triclinic Sn<sub>4</sub>Ag<sub>3</sub> (P-1), Au on the Ag site (Au<sub>Ag</sub>) (10-fold site), site fraction 1/15 by DFT (PBEsol) -> mean density of states in a window of roughly ±0.4 eV centred on E<sub>F</sub> 0.371 states/eV per atom
Y2PtSi3 (P6/mmm), Hf substituting for Y (next to 12 Si), 1 in 8 by DFT (PBEsol) -> mean density of states in a window of roughly ±0.4 eV centred on E<sub>F</sub> 0.326 states/eV per atom
tetragonal ZnCu<sub>3</sub>Ca<sub>2</sub>Ge<sub>4</sub> (P-4m2), neutral interstitial B (B<sub>i</sub>), supercell size: 30 atoms by HSEsol -> mean density of states in a window of roughly ±0.4 eV centred on E<sub>F</sub> 0.269 states/eV per atom
Ti2Ni3Cu (P-3m1), neutral Cu vacancy, 36-atom cell by vdW-DF2 -> mean density of states in a window of roughly ±0.4 eV centred on E<sub>F</sub> 0.906 states/eV per atom
tetragonal Ir<sub>4</sub>ZrCaSi<sub>4</sub> (P4/mmm), Pd on the Ir site (Pd<sub>Ir</sub>), site fraction 1/12 by r2SCAN meta-GGA -> mean density of states in a window of roughly ±0.4 eV centred on E<sub>F</sub> 0.302 states/eV per atom
La2Rh3PtP4 (C222), neutral C interstitial, 30-atom cell by DFT (PBEsol) -> mean density of states in a window of roughly ±0.4 eV centred on E<sub>F</sub> 0.390 states/eV per atom
cubic GaCo<sub>2</sub>Fe (Fm-3m), Sn on the Co site (Sn<sub>Co</sub>), site fraction 1/16 by DFT (PBEsol) -> mean density of states in a window of roughly ±0.4 eV centred on E<sub>F</sub> 0.632 states/eV per atom, spin polarisation in the vicinity of the Fermi level -36.27 %, total spin magnetic moment of the cell 40.26 μB, highest spin moment of any atom 2.810 μB
Zr5Ga2Sb (Fmmm), Ge substituting for Sb, 1 in 4 by optB88-vdW -> mean density of states in a window of roughly ±0.4 eV centred on E<sub>F</sub> 1.165 states/eV per atom
CoNiCu5 (I4mm), Al substituting for Ni, 1 in 5 by r2SCAN meta-GGA -> mean density of states in a window of roughly ±0.4 eV centred on E<sub>F</sub> 0.493 states/eV per atom, spin polarisation in the vicinity of the Fermi level -38.33 %, total spin magnetic moment of the cell 10.46 μB, highest spin moment of any atom 1.985 μB
trigonal RhZr<sub>6</sub>As<sub>2</sub> (P31m) by r2SCAN+D3(BJ) -> mean density of states in a window of roughly ±0.4 eV centred on E<sub>F</sub> 0.758 states/eV per atom
orthorhombic AgCsF<sub>3</sub> (Cmmm) by HSE06 hybrid DFT -> mean density of states in a window of roughly ±0.4 eV centred on E<sub>F</sub> 0.211 states/eV per atom
hexagonal Rh<sub>6</sub>B<sub>2</sub>Sn<sub>3</sub>Bi<sub>2</sub> (P-62m), neutral vacant B site (Va<sub>B</sub>) (site 2 of 2), supercell size: 26 atoms by BEEF-vdW -> mean density of states in a window of roughly ±0.4 eV centred on E<sub>F</sub> 0.425 states/eV per atom